A-lanthanum sesquioxide, Y-O pair (Y_La–O_i), q = 0, 6-coordinate O site, point group C1 by PBEsol at r2SCAN's lattice → O–O bond length at the defect 1.457 Å
AlN(10-10) surface with each top-layer Al capped by one NH2 and each top-layer N by one H, band of the antisymmetric Al-N stretch of NH bonded to three Al (one mode per cell) at the reacting site after the step N-H* + Hf(NEtMe)4 → N-Hf(NEtMe)3* + HNEtMe, in-plane cell area of 0.9 nm² by r2SCAN+rVV10 (remark: noisy force constants; the product may have lower forms) → ν̃_harm 684 1/cm
Ru diffusion along the Σ3 (111)[1-10] symmetric tilt grain boundary in fcc Rh by r2SCAN (remark: this method missed its lab check) → Ru–V pair migration energy along [1-10] (Rh sites) 1.94 eV, Ru–V pair migration energy along [11-2] (Rh sites) 1.94 eV
α-cristobalite SiO2(101) with a single-silanol density of 4.9 nm⁻², band of the bend of OH bonded to C and Hf (the lower in wavenumber of 2 such; one mode per cell) at the reacting site after the step O-HfCl3* + glycol → O-HfCl2(OCH2CH2OH)* + HCl (earlier: HfCl4 binds at O-H and loses Cl as HCl), in-plane cell area of 1.6 nm² by PBEsol (remark: not checked against measurements; another conformer than in r2SCAN+rVV10; the product may have lower forms; less sure, as it couples to atoms that were held; rough, from few k-points) → IR intensity per cell summed over both in-plane directions 69 km/mol
polar o-phase (Pca21) HfO2 (101) film with 8 layers of metal ions and vacuum on both sides, P along c, 2 F⁻ adsorbed on the P+ surface and 2 F substituting for O on the P− surface per 36 Å² by PBEsol on r2SCAN+rVV10 geometries (remark: not checked against measurements; it may have no barrier to the lower form; only metastable) → E_vac at the face with positive polarisation charge referenced to E_vac at the face with negative polarisation charge 0.50 eV
net reaction CoH(PF3)4 + 1/4 HCHO → Co + 4 PF3 + 1/4 CH4 + 1/4 H2O (solid Co, all other species gaseous) by ωB97M(2) with measured sublimation enthalpies (remark: the same calculation in ωB97M-V missed its lab check) → reaction enthalpy ΔH at T = 298 K 3.52 eV
amorphous Ga2O3, Ga atom (bonded to 5 O at 1.90 to 2.19 Å), defect-free, quenched sample 7 by LAK on r2SCAN geometries (remark: such values missed their lab check; a learned potential made the glass) → ⁷¹Ga C_Q 5.1 MHz
non-crystalline Ga-Zn oxide of metal composition Ga:Zn = 1:1, O atom (bonded to 1 Ga and 3 Zn; 3.89 Å from the defect) at an O vacancy (charge +2; the missing O was bonded to 2 Ga and 1 Zn; nearest metals Ga at 2.0 Å, Ga at 2.1 Å, Zn at 2.5 Å, Ga at 3.3 Å and Ga at 3.4 Å) by r2SCAN (remark: such values missed their lab check; a learned potential made the glass; the sign means little, as η is near 1) → ¹⁷O C_Q -2.80 MHz, asymmetry parameter of the nuclear quadrupole interaction 1
Si(NH2)2F-NHSiH3 + H3PO4 reaction in water (Si–N bond breaking, silicon nitride cluster model), explicit solvation by 6 further H2O, 1 mol dm⁻³ etchant, by an associative mechanism by LC-ωPBE-D3(BJ)/SMD//B3LYP-D4 (remark: this method missed its lab check) → ΔG(INT3, adduct) vs. separated reactants at 25 °C -50.6 kJ mol⁻¹, Gibbs free energy of the fourth transition state (H transfer) relative to the separated reactants at 25 °C -54.9 kJ mol⁻¹, G(INT4, adduct) − G(separated reactants) at 25 °C -70.0 kJ mol⁻¹, G_rel of the 5th intermediate (adduct, T = 25 °C, referenced to separated reactants) -104.3 kJ mol⁻¹, G(TS6, Si-N breaking) − G(separated reactants) at 25 °C -64.9 kJ mol⁻¹, relative Gibbs energy of the post-reaction complex (25 °C, separated reactants as zero) -89.4 kJ mol⁻¹
extra Rh atom in H-free amorphous silicon oxycarbide with 9% C, cell average, taking the minimum-energy configuration from each cell by r2SCAN (remark: not checked against measurements; the glass is a bond-switching model; inside a band) → (3+/2+) level relative to the valence band maximum -0.53 eV
clean Ir(111) surface, C atom (in C2H5N; bonded to 2 H and N, and to Ir of the surface) of the adsorbed product of the step NMe2* → MeN=CH2* + H* (earlier: NMe2 is adsorbed alone), adsorbed at an areal density of 0.98/nm² by PBEsol ΔSCF on r2SCAN+rVV10 geometries (remark: its lab check passed, but had no case like this; the product may have lower forms) → C 1s binding energy (referenced to the Fermi level, calibrated to one measured line) 284.16 eV
reaction Ti(N(CH3)2)3Cp(g) + 2 SiH3CH3(g) → TiSi2(s) + CpH(g) + HN(CH3)2(g) + 2 CH3NCH2(g) + 2 H2(g) + 2 CH4(g) by ωB97M-V with measured sublimation enthalpies and rev-vdW-DF2's formation energy of the solid (remark: this method missed its lab check) → reaction enthalpy ΔH at T = 298 K 1.39 eV